First-principles data

| Compound | Space group | Case | measured | Method | Remark | Result |
|---|---|---|---|---|---|---|
| WMo3Se8 | P-6m2 | +3% [0001]/[11-20] shear strain | - | PBE+D3(BJ) | - | softest optical mode frequency at q = 0 (negative if unstable) 15.88 cm-1; mean electronic dielectric constant ε_∞ 14.03; long-wavelength refractive index n_∞ averaged over polarisation directions 3.745 |
| C15 CaPt2 | - | - | - | PET-OMat-S (machine-learned potential) | - | cell volume per atom 19.1 Å3/atom |
| NbFeCoSi | F-43m | - | - | DFT-PBE | - | near-Fermi-level density of states (DOS, window half-width ≈ 0.2 eV) 0.305 states/eV per atom; average electron speed at the Fermi level 2.634 10⁵ m/s; DOS spin polarization near E_F 87.28 %; maximum site-projected spin moment 1.122 Bohr magnetons |
| Li6MgI8 | Fm-3m | - | - | DFT-PBEsol | - | formation energy per atom -1.36 eV/atom |
| CoCuSi2 | Pmc21 | +2% equibiaxial strain in (001), other strain components zero | - | DFT-PBE | - | near-Fermi-level density of states (DOS, window half-width ≈ 0.2 eV) 0.327 states/eV per atom |
| GaP | R-3m | +1.5% equibiaxial strain in (0001), other strain components zero | unstrained GaP (phase not stated): band gap = 2.26 eV (near room temperature) | HSE06@PBE | - | theoretical band gap 1.55 eV |
| TlGaSSe | - | ultrathin sheet | - | DFT-PBEsol | doubtful | ionization potential (IP) 5.65 eV |
| MnFe2CoNi8 | C2/m | +2% strain applied along the [100] axis | - | DFT-PBE | - | total magnetic moment per atom 1.27 μ_B/atom |
| AlCu | R-3m | +2.4% biaxial strain in the (10-10) plane | - | DFT-PBEsol | - | near-Fermi-level density of states (DOS, window half-width ≈ 0.2 eV) 0.330 states/eV per atom |
| InAl2As3 | P3m1 | with the lattice vectors of InAl2Sb3 | - | DFT-PBEsol | - | C44 24.13 GPa; VRH Poisson's ratio 0.020; longitudinal sound velocity v_l (polycrystalline) 3.843 km/s; S-wave velocity of the polycrystalline material 2.690 km/s; Debye temperature from elastic constants 276.8 K |
| NaLiTi2O4 | C2/m | +1% biaxial strain parallel to (001) | - | DFT-PBEsol | - | theoretical band gap 0.00 eV |
| γ-ZnCl2 | - | - | ZnCl2 (phase not stated): bulk modulus = 15.1 GPa (low-pressure phase) | PBE+D3(BJ) | - | bulk modulus B_0 19 GPa |
| Zn2As2O7 | C2/m | -2.4% biaxial strain in the (010) plane | - | DFT-PBE | - | effective mass of electrons 0.27 m₀ |
| PbHfO3 | I4/m | +3% equibiaxial strain in (001), other strain components zero | - | DFT-PBEsol | - | hole effective mass m_h* harmonically averaged over directions 1.146 m₀; strain energy 4.698 meV atom⁻¹; mean biaxial stress (tension positive) 1.768 GPa |
| Pt4Ge3Si3 | Pm | +2.25% [100]/[001] shear strain | - | DFT-PBEsol | - | theoretical band gap 0.00 eV |
| SnGeO4 | Cmmm | - | - | WC | doubtful: the result may owe much to the strain of another method's geometry | theoretical band gap 0.55 eV |